DFT results

Calculations on Ga3RhCa3Ge2 (10-10) (No. 189) (slab thickness = 5.9 Å) with optB88-vdW yield a density of electronic states g(E) within roughly 0.2 eV on either side of the Fermi level of 1.023 states/eV per atom.
Calculations on a (010) film of SrMg5In6 (about 7 Å thick ({110} on the underlying tetragonal axes), with Al for the outermost In) with HSE (remark: doubtful) yield a density of electronic states g(E) within roughly 0.2 eV on either side of the Fermi level of 0.471 states/eV per atom.
With r²SCAN, we obtain for Au3YCa2 (010) (No. 65) (slab thickness = 15.2 Å) a density of electronic states g(E) within roughly 0.2 eV on either side of the Fermi level of 0.644 states/eV per atom.
Calculations on a (0001) film of NbAu4 (about 12 Å thick ({111} on the underlying cubic axes), with Hg for the outermost Au) with HSE yield a density of electronic states g(E) within roughly 0.2 eV on either side of the Fermi level of 0.416 states/eV per atom.
With GGA-PBEsol, we obtain for ThCr2Si2-type Co2SrSi2 (100) (slab thickness = 7.8 Å) a density of electronic states g(E) within roughly 0.2 eV on either side of the Fermi level of 0.573 states/eV per atom.
Calculations on Nb2ScB6 (10-10) (No. 191) (slab thickness = 13.9 Å) with HSE yield a density of electronic states g(E) within roughly 0.2 eV on either side of the Fermi level of 0.152 states/eV per atom.
With WC, we obtain for the (110) surface of TiVO4 (Pmma) (6.6 Å film) a density of electronic states g(E) within roughly 0.2 eV on either side of the Fermi level of 0.289 states/eV per atom, a spin polarisation near the Fermi level of 87.12 % and a maximum local spin moment of 1.369 μ_B.
Calculations on a (001) slab of tungsten digermanide (WGe2) (No. 62) (slab thickness = 17.1 Å) with BEEF-vdW yield a density of electronic states g(E) within roughly 0.2 eV on either side of the Fermi level of 0.305 states/eV per atom.
Calculations on GaAgScLa (110) (No. 216) (slab thickness = 5.1 Å) with GGA-PBEsol yield a density of electronic states g(E) within roughly 0.2 eV on either side of the Fermi level of 1.405 states/eV per atom.
With HSE, we obtain for Al2GaAg3 (010) (No. 59) (slab thickness = 17.5 Å) (remark: doubtful) a density of electronic states g(E) within roughly 0.2 eV on either side of the Fermi level of 0.185 states/eV per atom.
Calculations on ordered TiIn0.5Al0.5 (110) (No. 123) (slab thickness = 4.1 Å) with WC yield a density of electronic states g(E) within roughly 0.2 eV on either side of the Fermi level of 2.217 states/eV per atom.
Calculations on InRh2La2 (100) (No. 127) (slab thickness = 3.8 Å) with GGA-PBEsol yield a density of electronic states g(E) within roughly 0.2 eV on either side of the Fermi level of 0.735 states/eV per atom.
Calculations on HfY5P6 (010) (No. 12) (slab thickness = 5.9 Å) with LDA yield a density of electronic states g(E) within roughly 0.2 eV on either side of the Fermi level of 0.412 states/eV per atom.
Calculations on CaMnIrGe2 (I-4m2) with HISS yield a density of electronic states g(E) within roughly 0.2 eV on either side of the Fermi level of 0.315 states/eV per atom, a spin polarisation near the Fermi level of 18.60 % and a maximum local spin moment of 4.082 μ_B.
Calculations on the (10-10) surface of Mg3PtAl3Ge2 (P-62m) (17.5 Å film) with r²SCAN yield a density of electronic states g(E) within roughly 0.2 eV on either side of the Fermi level of 0.229 states/eV per atom.
Calculations on Ga3RhSc3Si2 (10-10) (No. 189) (slab thickness = 5.7 Å) with r²SCAN yield a density of electronic states g(E) within roughly 0.2 eV on either side of the Fermi level of 0.508 states/eV per atom.
Calculations on Sn2In6Mg (10-10) (No. 164) (slab thickness = 9.0 Å) with LDA (VWN) (remark: doubtful) yield a density of electronic states g(E) within roughly 0.2 eV on either side of the Fermi level of 0.367 states/eV per atom.
Calculations on PtV2Si2 (100) (No. 127) (slab thickness = 12.4 Å) with r²SCAN (remark: doubtful) yield a density of electronic states g(E) within roughly 0.2 eV on either side of the Fermi level of 0.561 states/eV per atom, a spin polarisation near the Fermi level of 14.09 % and a maximum local spin moment of 2.215 μ_B.
With r2SCAN+rVV10, we obtain for the (110) surface of Y5NiAu4 (P4/mmm) (9.9 Å film) a density of electronic states g(E) within roughly 0.2 eV on either side of the Fermi level of 0.809 states/eV per atom.
With LDA, we obtain for a thin film exposing the (100) face of MgCaBa6 (thickness ≈ 10 Å, indexed as {110} in the underlying tetragonal cell) a density of electronic states g(E) within roughly 0.2 eV on either side of the Fermi level of 1.665 states/eV per atom.
Calculations on GaAgSr2 (No. 123) with v2-sregTM yield a density of electronic states g(E) within roughly 0.2 eV on either side of the Fermi level of 0.740 states/eV per atom.
With GGA-PBEsol, we obtain for a (100) film of Ag3Sn (about 9 Å thick ({11-20} on the underlying hexagonal axes), with Pd for the outermost Ag) (remark: doubtful) a density of electronic states g(E) within roughly 0.2 eV on either side of the Fermi level of 0.383 states/eV per atom.
Calculations on W2Ti2CN (100) (No. 119) (slab thickness = 4.2 Å) with r²SCAN yield a density of electronic states g(E) within roughly 0.2 eV on either side of the Fermi level of 0.639 states/eV per atom.
With HSE, we obtain for Sn2InLa6 (10-10) (No. 189) (slab thickness = 15.0 Å) a density of electronic states g(E) within roughly 0.2 eV on either side of the Fermi level of 1.173 states/eV per atom.
With SG4, we obtain for CuThAsO (100) (No. 129) (slab thickness = 7.9 Å) a density of electronic states g(E) within roughly 0.2 eV on either side of the Fermi level of 0.326 states/eV per atom.
Calculations on InNi2Co2Sb (11-20) (No. 187) (slab thickness = 6.4 Å) with r²SCAN (remark: not the ground state) yield a density of electronic states g(E) within roughly 0.2 eV on either side of the Fermi level of 0.644 states/eV per atom, a spin polarisation near the Fermi level of -36.09 % and a maximum local spin moment of 2.050 μ_B.
With r²SCAN, we obtain for AgMo5 (No. 12) a density of electronic states g(E) within roughly 0.2 eV on either side of the Fermi level of 0.579 states/eV per atom.
Calculations on a thin film exposing the (010) face of La2C2O (approximately 9 Å thick, indexed in the unit cell of the ordered structure) with BLYP yield a density of electronic states g(E) within roughly 0.2 eV on either side of the Fermi level of 0.259 states/eV per atom.
Calculations on the (10-10) surface of Cu4Zn3Al2 (P-3m1) (7.2 Å film) with r2SCAN+rVV10 (remark: doubtful: the cells may differ in a second way, such as a distortion that only some of them made, so their differences needn't come from the stated change) yield a density of electronic states g(E) within roughly 0.2 eV on either side of the Fermi level of 0.270 states/eV per atom.
Calculations on Pt2CoW (100) (No. 139) (slab thickness = 7.5 Å) with r2SCAN+rVV10 yield a density of electronic states g(E) within roughly 0.2 eV on either side of the Fermi level of 0.578 states/eV per atom, a spin polarisation near the Fermi level of -14.70 % and a maximum local spin moment of 2.000 μ_B.
With HSE, we obtain for Ni5Pt4 (No. 12) a density of electronic states g(E) within roughly 0.2 eV on either side of the Fermi level of 0.382 states/eV per atom, a spin polarisation near the Fermi level of -40.65 % and a maximum local spin moment of 1.309 μ_B.
With GGA-PBEsol, we obtain for the (001) surface of ScTi3 (Pmmn) (10.4 Å film) a density of electronic states g(E) within roughly 0.2 eV on either side of the Fermi level of 1.512 states/eV per atom.